Computed values

V6AlSn (P-3, #147) | PET-MAD-S 1.6 (machine-learned potential) | formation energy from the elements: -0.15 eV/atom
VNi3Se4 (Imm2, #44) | PET-OMat-S (machine-learned potential) | formation energy from the elements: -0.39 eV/atom
IrCu7 (P4/mmm, #123) | r2SCAN | formation energy from the elements: 0.05 eV/atom
FeIr3 (I4/mmm, #139) | r2SCAN | formation energy from the elements: -0.09 eV/atom
TiTaCo5Pt (Pmm2, #25) | optB86b-vdW (remark: doubtful: it includes the strain energy of another functional's geometry) | formation energy from the elements: -0.39 eV/atom
Fe5Pb2Ge (I4/mmm, #139) | PBEsol | formation energy from the elements: 0.47 eV/atom
V2Ir3Hg (P4/mmm, #123) | r2SCAN | formation energy from the elements: -0.30 eV/atom
Bi3SbSe2Te4 (Pm, #6) | LDA (remark: doubtful: it includes the strain energy of another functional's geometry) | formation energy from the elements: -0.23 eV/atom
NaCa2BiO5 (Immm) | HSE06 | formation energy from the elements: -1.87 eV/atom
In2Ge2O5 (P-3m1) | r2SCAN (remark: doubtful: it includes the strain energy of another functional's geometry) | formation energy from the elements: -1.14 eV/atom
InAlPSb (P21/m) | mBEEF (remark: doubtful: it includes the strain energy of another functional's geometry) | formation energy from the elements: -0.12 eV/atom
CoAg (P4/nmm) | HSE06 (remark: doubtful: it includes the strain energy of another functional's geometry) | formation energy from the elements: 0.18 eV/atom
ZrBr2Cl (Amm2, #38) | rev-vdW-DF2 | formation energy from the elements: -1.75 eV/atom
Ag2CdSnS2Se2 (Ama2, #40) | PBEsol | formation energy from the elements: -0.23 eV/atom
Ta7Cr6 (R-3m, #166) | r2SCAN | formation energy from the elements: 0.09 eV/atom
GaAsAl4N2P4 (Cm, #8) | rSCAN (remark: doubtful: it includes the strain energy of another functional's geometry) | formation energy from the elements: -0.59 eV/atom